Simulation summary

1. intermetallic TaCu<sub>3</sub> in Fm-3m, cubic: vdW-DF2 electronic density of states near the Fermi level (within about 0.2 eV) 0.360 states/eV per atom, average v<sub>F</sub> 4.573 10⁵ m/s
2. A15 Nb<sub>3</sub>In, +0.75% [110] uniaxial strain: PBEsol electronic density of states near the Fermi level (within about 0.2 eV) 1.504 states/eV per atom, E<sub>strain</sub> -0.700 meV per atom, uniaxial tensile stress (negative in compression) -0.948 GPa
3. yttrium nickel aluminum germanide (Y<sub>2</sub>NiAl<sub>4</sub>Ge<sub>2</sub>) in I4/mmm, tetragonal, ε<sub>biax</sub> = -2.4% in the (110) plane: r2SCAN (remark: doubtful) electronic density of states near the Fermi level (within about 0.2 eV) 0.328 states/eV per atom
4. intermetallic Co<sub>3</sub>PdNi<sub>2</sub> in Amm2, orthorhombic: r2SCAN electronic density of states near the Fermi level (within about 0.2 eV) 0.729 states/eV per atom, spin polarization P close to the Fermi level -63.51 %, largest local spin magnetic moment μ<sub>spin</sub> 2.063 μ_B
5. Sc<sub>4</sub>SnAsTe<sub>2</sub> in P2/m, monoclinic: HSE06 electronic density of states near the Fermi level (within about 0.2 eV) 0.297 states/eV per atom, G<sub>H</sub> 44.64 GPa, Young's modulus (Voigt–Reuss–Hill average) 110.9 GPa, Poisson's ratio (Hill) 0.242, longitudinal wave speed c<sub>L</sub> in a polycrystal 4.923 km s⁻¹, transverse elastic wave velocity in the polycrystal 2.873 km s⁻¹
6. iron platinum silicide (FePtSi) in P6<sub>3</sub>/mmc, hexagonal: r2SCAN electronic density of states near the Fermi level (within about 0.2 eV) 0.647 states/eV per atom, spin polarization P close to the Fermi level -59.76 %, largest local spin magnetic moment μ<sub>spin</sub> 2.941 μ_B
7. intermetallic Pd<sub>2</sub>CuIn in P4/mmm, tetragonal: MS1 electronic density of states near the Fermi level (within about 0.2 eV) 0.220 states/eV per atom, average v<sub>F</sub> 6.655 10⁵ m/s
8. intermetallic PtAg<sub>6</sub> in I4/mmm, tetragonal: PBEsol electronic density of states near the Fermi level (within about 0.2 eV) 0.315 states/eV per atom
9. intermetallic LaPd in Pnma, orthorhombic: BEEF-vdW electronic density of states near the Fermi level (within about 0.2 eV) 0.777 states/eV per atom
10. MnCoP in P4/nmm: r²SCAN+rVV10 electronic density of states near the Fermi level (within about 0.2 eV) 0.269 states/eV per atom, spin polarization P close to the Fermi level -13.11 %, largest local spin magnetic moment μ<sub>spin</sub> 3.359 μ_B
11. HgSbAs in P3m1, trigonal: rev-vdW-DF2 electronic density of states near the Fermi level (within about 0.2 eV) 0.294 states/eV per atom, ΔE (vs. R3m phase) -13.41 meV per atom
12. TaMo7 in P4/mmm, -1.6% uniaxial strain along [110]: PBEsol (remark: doubtful) electronic density of states near the Fermi level (within about 0.2 eV) 0.518 states/eV per atom
13. In<sub>3</sub>Sb<sub>2</sub>As in I4/mmm, tetragonal, -0.8% [110] uniaxial strain: r2SCAN electronic density of states near the Fermi level (within about 0.2 eV) 0.544 states/eV per atom, E<sub>strain</sub> 0.582 meV per atom, uniaxial tensile stress (negative in compression) -0.931 GPa
14. intermetallic ReFe<sub>2</sub>Al in F-43m, cubic, at the lattice parameters of MnFe<sub>2</sub>Al: LDA (VWN) electronic density of states near the Fermi level (within about 0.2 eV) 0.984 states/eV per atom, average v<sub>F</sub> 2.014 10⁵ m/s, spin polarization P close to the Fermi level -15.17 %, largest local spin magnetic moment μ<sub>spin</sub> 1.796 μ_B
15. copper cobalt silicide (Cu<sub>3</sub>Co<sub>4</sub>Si) in I4/mmm, tetragonal: PBEsol electronic density of states near the Fermi level (within about 0.2 eV) 1.093 states/eV per atom, spin polarization P close to the Fermi level -67.15 %, largest local spin magnetic moment μ<sub>spin</sub> 0.801 μ_B, magneto-crystalline anisotropy energy per atom (positive values indicate an easy axis) 0.003 meV per atom, MAE per unit volume (positive for easy-axis anisotropy) 0.040 MJ/m³, local orbital moment on the most magnetic species 0.045 μ_B
16. WAl2 in P6422: PBEsol electronic density of states near the Fermi level (within about 0.2 eV) 0.736 states/eV per atom
17. intermetallic ScZrNi<sub>4</sub>Al<sub>2</sub> in P-6m2, hexagonal: r2SCAN electronic density of states near the Fermi level (within about 0.2 eV) 0.728 states/eV per atom, G<sub>H</sub> 54.36 GPa, Young's modulus (Voigt–Reuss–Hill average) 144.7 GPa, c<sub>11</sub> 227.6 GPa, c<sub>12</sub> 115.9 GPa, c<sub>13</sub> 100.5 GPa
18. IrNi3Si2 in P-6m2: PBEsol electronic density of states near the Fermi level (within about 0.2 eV) 0.567 states/eV per atom
19. iridium monosilicide in Pmmn, orthorhombic: LDA electronic density of states near the Fermi level (within about 0.2 eV) 0.450 states/eV per atom, average v<sub>F</sub> 5.219 10⁵ m/s
20. MnCo7 in Fm-3m: LDA electronic density of states near the Fermi level (within about 0.2 eV) 1.756 states/eV per atom, spin polarization P close to the Fermi level 11.97 %, largest local spin magnetic moment μ<sub>spin</sub> 1.359 μ_B
21. intermetallic FePt<sub>2</sub>Ni in P4/mmm, tetragonal: LDA electronic density of states near the Fermi level (within about 0.2 eV) 0.957 states/eV per atom, average v<sub>F</sub> 2.988 10⁵ m/s, spin polarization P close to the Fermi level -55.41 %, largest local spin magnetic moment μ<sub>spin</sub> 3.055 μ_B
22. VMn2Ge in P4/mmm, +2.4% biaxial strain in the (100) plane, other dimensions held: LDA+SOC electronic density of states near the Fermi level (within about 0.2 eV) 0.885 states/eV per atom, largest local spin magnetic moment μ<sub>spin</sub> 0.615 μ_B, largest single-atom μ<sub>orb</sub> (magnitude) 0.011 μ_B
23. MnN<sub>2</sub>Se<sub>2</sub> in P-3m1, trigonal, +3% equibiaxial strain in (0001), other strain components zero: vdW-DF2 electronic density of states near the Fermi level (within about 0.2 eV) 0.197 states/eV per atom, spin polarization P close to the Fermi level -60.37 %, largest local spin magnetic moment μ<sub>spin</sub> 2.962 μ_B
24. Sn<sub>2</sub>Cd<sub>2</sub>SeTe<sub>3</sub> in R-3m, rhombohedral: MS-B86bl electronic density of states near the Fermi level (within about 0.2 eV) 0.153 states/eV per atom